Simulation summary

crystal & space group & method & remark & result \\
\hline
rhombohedral AuMg$_5$Ga$_4$ & R$\bar{3}$m & PET-MAD-S 1.6 (machine-learned potential) & - & second-order elastic constant C$_{44}$ 30.08 GPa; ν$_{VRH}$ 0.322; longitudinal sound speed in the polycrystalline material 4.019 km s⁻¹; transverse acoustic velocity v$_T$ in polycrystalline form 2.061 km s⁻¹; Debye characteristic temperature from elastic data 257.7 K \\
tetragonal YGe$_2$ & I4$_1$/amd & PET-OMat-S (machine-learned potential) & - & second-order elastic constant C$_{44}$ 4.42 GPa; ν$_{VRH}$ 0.386 \\
tetragonal CdHgZn$_2$S$_4$ & I$\bar{4}$2m & Stillinger-Weber (force field) & - & second-order elastic constant C$_{44}$ 25.96 GPa; ν$_{VRH}$ 0.338; longitudinal sound speed in the polycrystalline material 4.587 km s⁻¹; transverse acoustic velocity v$_T$ in polycrystalline form 2.270 km s⁻¹; Debye characteristic temperature from elastic data 269.8 K \\
tetragonal HfTiSi & P4/nmm & PET-MAD-S 1.6 (machine-learned potential) & - & second-order elastic constant C$_{44}$ 68.84 GPa; ν$_{VRH}$ 0.295 \\
NaLi5Se6 & R32 & SevenNet-0 (machine-learned potential) & - & second-order elastic constant C$_{44}$ 1.28 GPa; ν$_{VRH}$ 0.383 \\
LiCa2AgCl6 & R3 & PET-MAD-S 1.6 (machine-learned potential) & - & second-order elastic constant C$_{44}$ 13.64 GPa; ν$_{VRH}$ 0.343; longitudinal sound speed in the polycrystalline material 4.177 km s⁻¹; transverse acoustic velocity v$_T$ in polycrystalline form 2.041 km s⁻¹; Debye characteristic temperature from elastic data 234.8 K \\
Ca2CuFeO3Se & P4/nmm & PET-OMat-S (machine-learned potential) & - & second-order elastic constant C$_{44}$ 39.84 GPa; ν$_{VRH}$ 0.299; longitudinal sound speed in the polycrystalline material 5.628 km s⁻¹; transverse acoustic velocity v$_T$ in polycrystalline form 3.015 km s⁻¹; Debye characteristic temperature from elastic data 409.8 K \\
Ru2Cu3PtAl6 & P4/mmm & PET-OMat-S (machine-learned potential) & - & second-order elastic constant C$_{44}$ 92.63 GPa; ν$_{VRH}$ 0.301; longitudinal sound speed in the polycrystalline material 5.630 km s⁻¹; transverse acoustic velocity v$_T$ in polycrystalline form 3.004 km s⁻¹; Debye characteristic temperature from elastic data 418.2 K \\
CrCuPd6 & P4/mmm & MACE-MPA-0 (machine-learned potential) & not the ground state & second-order elastic constant C$_{44}$ 88.91 GPa; ν$_{VRH}$ 0.323; longitudinal sound speed in the polycrystalline material 4.646 km s⁻¹; transverse acoustic velocity v$_T$ in polycrystalline form 2.377 km s⁻¹; Debye characteristic temperature from elastic data 322.2 K \\
tetragonal Zn$_6$IrPt & P4/mmm & SevenNet-l3i5 (machine-learned potential) & - & second-order elastic constant C$_{44}$ 33.80 GPa; ν$_{VRH}$ 0.412; longitudinal sound speed in the polycrystalline material 3.954 km s⁻¹; transverse acoustic velocity v$_T$ in polycrystalline form 1.530 km s⁻¹; Debye characteristic temperature from elastic data 212.6 K \\
hexagonal Hf$_4$C$_2$AsSe & P$\bar{6}$m2 & SevenNet-0 (machine-learned potential) & - & second-order elastic constant C$_{44}$ 83.20 GPa; ν$_{VRH}$ 0.295; longitudinal sound speed in the polycrystalline material 4.682 km s⁻¹; transverse acoustic velocity v$_T$ in polycrystalline form 2.526 km s⁻¹; Debye characteristic temperature from elastic data 333.5 K \\
tetragonal Sc$_8$Ru$_2$ZnCd & I4/mmm & PET-OMat-S (machine-learned potential) & - & second-order elastic constant C$_{44}$ 40.67 GPa; ν$_{VRH}$ 0.302; longitudinal sound speed in the polycrystalline material 4.783 km s⁻¹; transverse acoustic velocity v$_T$ in polycrystalline form 2.548 km s⁻¹; Debye characteristic temperature from elastic data 307.4 K \\